Computed values

| Formula | Case | Functional | Remark | Result |
|---|---|---|---|---|
| wz-Al0.75Sc0.25N with a cation-site La concentration of 2.08% | σ = 0, Al35Sc12LaN48 SQS (one configuration), lowest path found for P reversal of 48 f.u., no constraint on the path | HSE06 on r2SCAN+rVV10 geometries | - | calculated band-gap energy (at the transition state) 3.97 eV |
| 25 cation% In-doped layered hexagonal AlN (buckling suppressed, dopants filling complete columns parallel to c) | no applied stress or strain, modeled with an Al36In12N48 cell | LDA | the same calculation in HSE06 missed its lab check | calculated band-gap energy (counting any defect levels) 1.86 eV |
| rutile TiO2 with 2 Al for Ti and 1 O vacancy in 8 formula units | lowest arrangement found, (100) film at -2% biaxial strain, space group P1 | DD-PBE0 on r2SCAN+rVV10 geometries | not checked against measurements | calculated band-gap energy 3.82 eV |
| polar o-HfO2 with 6.25% of the cations replaced by Sn | zero stress, single Hf30Sn2O64 SQS cell, homogeneous polarization switching with polar and spacer layers interchanged | HSE06 on r2SCAN+rVV10 geometries | - | calculated band-gap energy (at the transition state) 6.14 eV |
| wz-GaN with a cation-site B concentration of 4.17% | 0 GPa, Ga46B2N48 quasirandom supercell, single configuration | LDA | the same calculation in HSE06 missed its lab check | calculated band-gap energy (counting any defect levels) 2.23 eV |
| polar orthorhombic (Pca21) HfO2 | (011) film at -3% biaxial strain, uniform polarization reversal with oxygen crossing the cation planes, through Pbcm | HSE06 on r2SCAN+rVV10 geometries | - | calculated band-gap energy (at the transition state) 6.07 eV |
| polar orthorhombic (Pca21) ZrO2 with Gd on 6.25% of the cation sites and compensating vacancies on 1.56% of the O sites | stress-free, one quasi-random Zr30Gd2O63 cell | HSE06 on r2SCAN+rVV10 geometries | not checked against measurements; 4f levels left out | calculated band-gap energy (counting any defect levels) 5.05 eV |
| rocksalt-structured GaN with 4.17% of its cation sites taken by Ca and 2.08% by Nb | 0 GPa, Ga45Ca2NbN48 quasirandom supercell, single configuration | HSE06 on r2SCAN+rVV10 geometries | this method missed its lab check | calculated band-gap energy (counting any defect levels) 1.78 eV |
| single-layer Ga2S3 with an α-In2Se3-type structure | biaxially strained by +2%, initialized in a polar state and then relaxed, six-coordinate metal layer above the four-coordinate one | r2SCAN+rVV10 | not checked against measurements | calculated band-gap energy 2.06 eV |
| antipolar orthorhombic (Pbca) ZrO2 with Ce on 6.25% of the cation sites | clamped to the polar phase's (001) plane at -2% biaxial strain, in its own lowest orientation, one quasi-random Zr30Ce2O64 cell | r²SCAN | not checked against measurements | calculated band-gap energy (counting any defect levels) 2.47 eV |
| MgO in the rock-salt structure with Be occupying 2 of the 16 Mg sites in the cell | single quasirandom cell, (001) film, biaxial strain ε∥ = -1%, SG P1 | DD-PBE0 on r2SCAN+rVV10 geometries | not checked against measurements | calculated band-gap energy 7.99 eV |
| 5-layer stack of MoS2 in AbA CaC AbA BcB CaC stacking | stacking notation starts at the bottom, capitals mark anions | rev-vdW-DF2 | not checked against measurements | calculated band-gap energy 0.92 eV |
| wurtzite GaN with Lu on 33.3% of the cation sites | (0001) film at +3% biaxial strain, one quasi-random Ga32Lu16N48 cell | LDA | the same calculation in HSE06 missed its lab check | calculated band-gap energy (counting any defect levels) 1.72 eV |
| P21/c HfO2 with 6.25% of the cations replaced by Al and 6.25% by Ta | in-plane lattice fixed to the polar phase's (001) plane at -2% biaxial strain, most stable orientation of this phase, one Hf28Al2Ta2O64 special quasirandom structure | r2SCAN+rVV10 | not checked against measurements | calculated band-gap energy (counting any defect levels) 4.14 eV |
| polar orthorhombic (Pca21) HfO2 with Ca on 3.12% of the cation sites, compensating vacancies on 1.56% of the O sites and uncompensated vacancies on 1.56% of the O sites | stress-free, one quasi-random Hf31CaO62 cell, uniform polarization reversal with oxygen crossing the cation planes, through Pbcm | HSE06 on r2SCAN+rVV10 geometries | - | calculated band-gap energy (at the transition state) 2.14 eV |
| ZrO2 (monoclinic, P21/c) | lattice-matched to the polar phase's (111) plane under -3% biaxial strain, in its own preferred orientation by energy | r2SCAN+rVV10 | not checked against measurements | calculated band-gap energy 4.43 eV |
| P42/nmc tetragonal ZrO2, Gd on 18.8% of cation sites, compensating O vacancies on 4.69% of O sites | 0 GPa, Zr26Gd6O61 quasirandom supercell, single configuration | HSE06 | not checked against measurements; the tetragonal cell is distorted, and is tetragonal only on average; nearer to cubic than to tetragonal; 4f levels left out | calculated band-gap energy (counting any defect levels) 5.40 eV |
| perovskite-phase SrTiO3 with La occupying 1 of the Sr sites and Al occupying 1 of the Ti sites in 4 formula units | lowest-energy configuration found, (001) film under +3% biaxial strain, space group P1 | DD-PBE0 on r2SCAN+rVV10 geometries | not checked against measurements; for one orientation of the dopants | calculated band-gap energy 3.88 eV |
| rs-GaN doped with 2.08 cation% Zn and 2.08 anion% O | 0 GPa, Ga47ZnN47O quasirandom supercell, single configuration | LDA | the same calculation in HSE06 missed its lab check | calculated band-gap energy (counting any defect levels) 0.56 eV |
| AlN, layered hexagonal, buckling suppressed by constraint, Y dopant on 16.7% of cation sites | in-plane cell vectors of the wurtzite phase's (0001) plane scaled by +2% biaxial strain, one special quasi-random Al40Y8N48 cell | GGA-PBEsol | the same calculation in HSE06 missed its lab check | calculated band-gap energy (counting any defect levels) 2.00 eV |
| nonstoichiometric perovskite SrHfO3 missing 1 Sr and 1 O per 8-formula-unit supercell | lowest-energy configuration found, zero stress, space group Pm | HSE06 on r2SCAN+rVV10 geometries | not checked against measurements | calculated band-gap energy 4.37 eV |
| polar o-HfO2 with 6.25% of the cations replaced by Ce | (111) film, +3% biaxial strain, one Hf30Ce2O64 SQS | HSE06 on r2SCAN+rVV10 geometries | not checked against measurements | calculated band-gap energy (counting any defect levels) 3.89 eV |
| wurtzite GaN with O on 6.25% of the anion sites and compensating vacancies on 2.08% of the cation sites | stress-free, Ga47N45O3 cell, lowest unconstrained path found for polarization reversal in 48 formula units | HSE06 on r2SCAN+rVV10 geometries | - | calculated band-gap energy (at the transition state) 2.81 eV |
| Pca2₁ HfO2 with 9.38% Mg on cation sites, compensated by vacancies on 4.69% of O sites | 0 GPa, Hf29Mg3O61 quasirandom supercell, single configuration | r2SCAN+rVV10 | not checked against measurements | calculated band-gap energy (counting any defect levels) 4.14 eV |
| Pca2₁ HfO2 with 3.12% Cd on cation sites, compensated by vacancies on 1.56% of O sites | 0 GPa, Hf31CdO63 quasirandom supercell, single configuration | HSE06 | not checked against measurements | calculated band-gap energy (counting any defect levels) 4.81 eV |
| wurtzite Ga0.75Sc0.25N with Y on 12.5% of the cation sites | stress-free, one quasi-random Ga30Sc12Y6N48 cell, lowest unconstrained path found for polarization reversal in 48 formula units | HSE06 on r2SCAN+rVV10 geometries | - | calculated band-gap energy (at the transition state) 3.17 eV |
| wz-Al0.67Sc0.33N with a cation-site La concentration of 8.33% | (0001) film, -3% biaxial strain, one Al28Sc16La4N48 SQS | HSE06 on r2SCAN+rVV10 geometries | this method missed its lab check | calculated band-gap energy (counting any defect levels) 3.82 eV |
| TiO2 in the rutile structure with Al on 2 of the Ti sites and 1 O site left vacant in 16 formula units | lowest arrangement found, (001) film clamped to the lattice of RuO2, space group Fmm2 | HSE06 on r2SCAN+rVV10 geometries | not checked against measurements; the rutile cell can't hold a distortion that may lower it | calculated band-gap energy 3.56 eV |
| ZB AlN containing 16.7% ytterbium (cation basis) | 0 GPa, Al40Yb8N48 quasirandom supercell, single configuration | HSE06 on r2SCAN+rVV10 geometries | this method missed its lab check; 4f levels left out | calculated band-gap energy (counting any defect levels) 4.16 eV |
| polar o-ZrO2 with 6.25% of the cations replaced by Si | in-plane lattice fixed to the polar phase's (001) plane at 0% biaxial strain, most stable orientation of this phase, one Zr30Si2O64 special quasirandom structure | HSE06 on r2SCAN+rVV10 geometries | not checked against measurements | calculated band-gap energy (counting any defect levels) 5.43 eV |
| Ti-site-substituted TiO2 of α-PbO2 type containing 7 Sn per 8-formula-unit cell | single stress-free SQS cell, C2 | HSE06 on r2SCAN+rVV10 geometries | not checked against measurements; the α-PbO2-type cell's phonons weren't tested | calculated band-gap energy 3.74 eV |
| rutile TiO2 codoped with 1 Al_Ti and 1 Ta_Ti per 8 f.u. | lowest-energy configuration found, (101) film coherently strained to SnO2, space group P1 | DD-PBE0 on r2SCAN+rVV10 geometries | not checked against measurements; for one orientation of the dopants | calculated band-gap energy 3.57 eV |